Q: What does CCSD(T)//ωB97X-D3(BJ) give for the gas-phase ion-pair formation e⁻ + SiH2(NMe3) → SiH(NMe3)⁺ + H⁻ + e⁻ (remark: not checked against measurements)?
A: The thermochemical reaction threshold ΔE(0 K) is 8.52 eV.

Q: What does r2SCAN+rVV10//rev-vdW-DF2 give for Si2H6 adsorbed on Mo(110) already carrying 5.3 Cl adatoms per square nanometre (1.12 nm² cell) (remark: the same calculation in rev-vdW-DF2 missed its lab check on clean surfaces; an adsorbate has partly split; it may split as it lands)?
A: The adsorption energy, with more negative values meaning stronger binding is -3.08 eV.

Task: estimate the B3LYP-D4/C-PCM result for SiHF2-H oxidation at the Si-H bond (oxidant: HO2⁻, solvent: water) (3 further explicit waters, etchant at 1 mol/L, multistep oxidation) (remark: this method missed its lab check).
Answer: rise in G at 25 °C evaluated between the same two points as the ωB97M-V barrier 61.1 kJ/mol

Task: estimate the rev-vdW-DF2 result for NH2 adsorbed on Al-terminated γ-TiAl(110) (1.37 nm² cell) (remark: not checked against measurements; the surface itself rearranges; at best metastable in rev-vdW-DF2; lies above a mixture of thinner and denser layers in rev-vdW-DF2; may be far too high, as forms that rebuild the surface were set aside).
Answer: adlayer formation energy per adsorbate at 14.6/nm², with gaseous NH3 and H2 as reference states -0.42 eV